{"formula": "IrGe₄", "sg": "P3₁21, trigonal", "case": "Ag dopant on a Ge site (site 1 of 3), 1 of 24 replaced", "xc": "r2SCAN+rVV10", "DOS within ~0.4 eV of E_F [states/eV per atom]": 0.250}
{"formula": "CaBi₂TiO₆", "sg": "R3, rhombohedral", "case": "Sn dopant on a Bi site (3-fold site), 1 of 6 replaced", "xc": "r2SCAN+rVV10", "remark": "doubtful: it includes the strain energy of another functional's geometry", "energy of substitution [eV]": 0.3}
{"formula": "AgInGa₂", "sg": "P4/mmm, tetragonal", "xc": "r²SCAN", "lattice parameter a [Å]": 3.077, "cell length c [Å]": 8.277}
{"formula": "Y₄C₅", "sg": "Pbam, orthorhombic", "case": "Hf dopant on an Y site (5-fold site), 1 of 16 replaced", "xc": "HISS", "remark": "doubtful: the cell isn't fully relaxed", "DOS within ~0.4 eV of E_F [states/eV per atom]": 0.210}
{"formula": "HfZr4Zn", "sg": "P4/mmm", "case": "(110) surface, 6.6 Å film", "xc": "PBEsol", "surface energy σ [J m⁻²]": 1.7}
{"formula": "LaYOs₄", "sg": "F4̄3m, cubic", "xc": "BLYP", "DOS within ~0.4 eV of E_F [states/eV per atom]": 1.127}
{"formula": "MgRh₃B", "sg": "Amm2, orthorhombic", "case": "neutral Mg vacancy, 30 atoms per supercell, pure elements as reference", "xc": "MACE-MPA-0 (machine-learned potential)", "formation energy [eV]": 2.3}
{"formula": "ScO", "sg": "P6₃/mmc, hexagonal", "case": "F dopant on an O site, 1 of 18 replaced", "xc": "r²SCAN", "lattice parameter a [Å]": 3.114, "cell length c [Å]": 5.356, "average bond length at the dopant site (6 nearest neighbors) [Å]": 2.323, "change in cell volume per atom [%]": 0.754}
{"formula": "NiAg₈", "sg": "I4/mmm, tetragonal", "case": "(110) slab, 18.0 Å thick", "xc": "r²SCAN", "surface energy σ [J m⁻²]": 1.0}
{"formula": "La₂Pd₆Al", "sg": "P3̄m1, trigonal", "xc": "r²SCAN", "lattice parameter a [Å]": 5.781, "cell length c [Å]": 5.913, "mass per unit volume [g/cc]": 9.152, "average nearest-neighbor distance [Å]": 2.594, "average Pd nearest-neighbor distance [Å]": 2.489}
{"formula": "SrTl₃", "sg": "Pm3̄m, cubic", "xc": "PBEsol", "DOS within ~0.2 eV of E_F [states/eV per atom]": 0.602, "mean carrier speed at the Fermi energy [10⁵ m/s]": 8.482}
{"formula": "Na₂LiRhH₆", "sg": "Fm3̄m, cubic", "case": "(110) slab, 10.2 Å thick", "xc": "HSEsol", "electron affinity χ [eV]": 2.3}
{"formula": "Ti₆Ge₂Si", "sg": "P31m, trigonal", "case": "neutral Si vacancy, 54 atoms per supercell, pure elements as reference", "xc": "HSE06", "remark": "doubtful: it includes the strain energy of another functional's geometry", "formation energy [eV]": 3.3}
{"formula": "ZrCrGe", "sg": "P6̄2m, hexagonal", "case": "(101̄0) slab, 5.8 Å thick", "xc": "HSE06", "net magnetization [Bohr magnetons per atom]": 1.1}
{"formula": "Mn₂Co₈Al₅In", "sg": "P2/m, monoclinic", "xc": "HSE06", "calculated energy band gap [eV]": 0.0}
{"formula": "RhZn₂Al₆", "sg": "P31m, trigonal", "case": "neutral Al vacancy (4-fold site), 27 atoms per supercell, pure elements as reference", "xc": "PET-OMat-S (machine-learned potential)", "formation energy [eV]": 1.2}
{"formula": "Ga₂PSb", "sg": "P1, triclinic", "case": "neutral H interstitial, 32 atoms per supercell, pure elements as reference", "xc": "r²SCAN", "formation energy [eV]": 1.8}
{"formula": "Zr₂N₂O", "sg": "I4/mmm, tetragonal", "case": "neutral N self-interstitial, simulation box of 25 atoms", "xc": "HSE06", "calculated widest DOS gap near the Fermi level E_F [eV]": 2.225, "calculated E_gap (HOMO-LUMO) [eV]": 2.225, "total spin moment m_s of the cell [Bohr magnetons]": 1, "highest spin magnetic moment among all atomic sites [Bohr magnetons]": 0.436}
{"formula": "Hf₂MoC₂N", "sg": "Imm2, orthorhombic", "xc": "TM", "mean atomic volume [Å^3/atom]": 11}
{"formula": "ZrNi₂Si₂", "sg": "I4/mmm, tetragonal", "case": "Re dopant on a Ni site, 1 of 10 replaced", "xc": "r²SCAN", "DOS within ~0.4 eV of E_F [states/eV per atom]": 0.519}
{"formula": "CmAs", "case": "(001) film, about 12 Å thick", "xc": "HISS", "net magnetization [Bohr magnetons per atom]": 3.5}
{"formula": "Ag₃Zn₃Al", "sg": "P6₃/m, hexagonal", "xc": "PET-OMat-S (machine-learned potential)", "C44 [GPa]": 29.12, "Voigt-Reuss-Hill Poisson ratio ν_VRH": 0.385, "aggregate compressional wave velocity V_P [km/s]": 3.734, "transverse wave speed c_T in a polycrystalline solid [km/s]": 1.615, "Debye characteristic temperature from elastic data [K]": 215.2}
{"formula": "BaTiV₂O₈", "sg": "P3̄m1, trigonal", "case": "(101̄0) slab, 14.3 Å thick", "xc": "HSE06", "calculated energy band gap [eV]": 3.9}
{"formula": "Pt4In", "sg": "I4/m", "xc": "r²SCAN", "DOS within ~0.2 eV of E_F [states/eV per atom]": 0.972}